the reaction Si2H6* → 2 SiH3* on Si-terminated tetragonal MoSi2(112) precovered with 16.9 Si per nm², 1.24 nm² cell by harmonic transition-state theory on RPBE//rev-vdW-DF2 (remark: the layer has a lower arrangement that the search missed; the surface itself rearranges; counts from the reactant's rearranged layer) → common logarithm of the reaction probability per molecule striking the surface from the gas at 300 °C -13.9
reaction Ru(EtCp)(dmpd)* → Ru(cyclo[C(CHCH3)CHCHCHCH])(dmpd)* + H* on Ru(0001) precovered with 7.5 O per nm², 1.59 nm² cell, dmpd: 2,4-dimethylpentadienyl by harmonic transition-state theory on r2SCAN+rVV10//rev-vdW-DF2 (remark: the same calculation in rev-vdW-DF2 missed its lab check on clean surfaces' barriers; the barrier may be too high, as the path starts above the reactants' lowest state; any barrier to entering the layer is left out; may be too fast, as any rise to the separated fragments isn't counted) → log10(sr) at 300 °C, with sr the reactive sticking coefficient without blocking by the layer 0.0
the reaction MoO2Br2* → MoO2Br* + Br* on Mo(110) precovered with 3.6 Br per nm², 1.12 nm² cell by harmonic transition-state theory on rev-vdW-DF2 (remark: this method missed its lab check on clean surfaces' barriers; the saddle has no imaginary mode on a rigid slab; the layer rearranges into a higher form than its reference, and a lower one may exist; may be too fast, as any rise to the separated fragments isn't counted) → log10(sr) at 300 °C, with sr the reactive sticking coefficient without blocking by the layer 0.0
reaction NiCp2* → Ni(cyclo[CCHCHCHCH])(Cp)* + H* on Ni/Si-terminated NiSi(111) precovered with 2.6 H per nm², A = 1.54 nm² by harmonic transition-state theory on optB88-vdW//rev-vdW-DF2 (remark: the same calculation in rev-vdW-DF2 missed its lab check on clean surfaces' barriers; any barrier to entering the layer is left out; may be too fast, as any rise to the separated fragments isn't counted) → log10(sr) at 300 °C, with sr the reactive sticking coefficient without blocking by the layer -0.1
the reaction Ir(EtCp)(cod)* → Ir(cod)* + (EtCp)* on Ir(111) precovered with 1.2 (EtCp) per nm², 1.61 nm² cell, cod: 1,5-cyclooctadiene by harmonic transition-state theory on rev-vdW-DF2 (remark: this method missed its lab check on clean surfaces' barriers; the barrier may be too high, as the path starts above the reactants' lowest state; any barrier to entering the layer is left out; the saddle is mainly another motion than the bond's breaking; may be too fast, as any rise to the separated fragments isn't counted) → log10(sr) at 300 °C, with sr the reactive sticking coefficient without blocking by the layer -4.8
NH3* dissociation into NH2* + H* on the Rh(111) surface at an acac coverage of 1.3 nm⁻², 1.57 nm² cell, acac: acetylacetonate by harmonic transition-state theory on rev-vdW-DF2 (remark: this method missed its lab check on clean surfaces' barriers; any barrier to entering the layer is left out) → log10(sr) at 300 °C, with sr the reactive sticking coefficient without blocking by the layer -2.9
AlH2F(a) → AlH2(a) + F(a) on IrAl(110)-Al/Ir by harmonic transition-state theory on rev-vdW-DF2 (remark: this method missed its lab check on barriers; the saddle has no imaginary mode on a rigid slab) → common logarithm of the reaction probability per molecule striking the surface from the gas at 300 °C 0.0
the reaction Cu(acac)2* → Cu(CH3C(O)CHC(CH2)O)(acac)* + H* on Al-terminated θ-CuAl2(001) precovered with 2.7 CH3CH(CH2)CH3 per nm², 1.83 nm² cell, acac: acetylacetonate by harmonic transition-state theory on optB88-vdW//rev-vdW-DF2 (remark: the same calculation in rev-vdW-DF2 missed its lab check on clean surfaces' barriers; the surface itself rearranges; the search may have missed a lower arrangement of the layer; may be too fast, as any rise to the separated fragments isn't counted) → log10(sr) at 300 °C, with sr the reactive sticking coefficient without blocking by the layer 0.0
reaction Al(EtCp)I2* → AlI2* + (EtCp)* on Al/Co-terminated CoAl(110) by harmonic transition-state theory on RPBE//rev-vdW-DF2 (remark: the program warned about an electronic state; the barrier may be far too high, as the path may not begin at the reactant's lowest pose) → common logarithm of the reaction probability per molecule striking the surface from the gas at 300 °C -3.1
the reaction HBr* → Br* + H* on Si-terminated C54-TiSi2(111) precovered with 8.8 Br per nm², 1.36 nm² cell by harmonic transition-state theory on RPBE//rev-vdW-DF2 (remark: the layer has a lower arrangement that the search missed; the surface itself rearranges; the layer rearranges into a higher form than its reference, and a lower one may exist; the search may have missed a lower arrangement of the layer; may include a further rebuilding of the surface; the layer is metastable) → log10(sr) at 300 °C, with sr the reactive sticking coefficient without blocking by the layer -13.3
reaction SiH2Cl2* → SiH2Cl* + Cl* on Co/Si-terminated CoSi(100) precovered with 8.5 Cl per nm², A = 1.17 nm² by harmonic transition-state theory on RPBE//rev-vdW-DF2 (remark: the layer rearranges into a higher form than its reference, and a lower one may exist) → log10(sr) at 300 °C, with sr the reactive sticking coefficient without blocking by the layer -44.4
MoCl5(ads) → MoCl4(ads) + Cl(ads) on Mo3Si(110) (Si termination, I precoverage 5.2 nm⁻²), A = 1.35 nm² by harmonic transition-state theory on optB88-vdW//rev-vdW-DF2 (remark: the same calculation in rev-vdW-DF2 missed its lab check on clean surfaces' barriers; any barrier to entering the layer is left out; may be too fast, as any rise to the separated fragments isn't counted) → log10(sr) at 300 °C, with sr the reactive sticking coefficient without blocking by the layer 0.0